Formula & Symmetry & Case & Theory & Remark & IP [eV] \\
\hline
NaCaCoH$_{6}$(110) slab & F-43m & 4.9 Å film & HSE & - & 6.33 \\
Mg$_{3}$ZnO$_{4}$(100) slab & P4/nmm & 7.5 Å film & r²SCAN & - & 4.42 \\
Pb$_{4}$S$_{3}$Se(001) slab & P2$_{1}$/m & 11.9 Å film & MS2 & - & 4.55 \\
perovskite GdNiO$_{3}$(100) slab & Pnma & 5.5 Å film & r²SCAN & - & 5.92 \\
Rb$_{4}$IrO$_{4}$(100) slab & I4/m & 12.2 Å film & HSE & not the ground state & 2.13 \\
WSe$_{2}$ & - & free-standing 2D crystal & HSEsol & - & 5.59 \\
Na$_{2}$ZrTeO$_{6}$(11-20) slab & R-3 & 5.5 Å film & r²SCAN & - & 6.25 \\
Fr$_{2}$PdBr$_{6}$(111) slab & Fm-3m & 6.2 Å film & HSE & - & 6.84 \\
Pb$_{2}$SnS$_{2}$Se(11-20) slab & P-3m1 & 8.4 Å film & r2SCAN+rVV10 & - & 4.63 \\
KNaTl$_{2}$O$_{2}$(010) slab & Cm & 3.5 Å film & HSE & - & 3.76 \\
BaCa$_{2}$Br$_{6}$(11-20) slab & P-31m & 11.0 Å film & HSEsol & - & 7.82 \\
SrCaMgP2 & Cmc21 & (010) surface, 8.2 Å film & HSE & - & 3.16 \\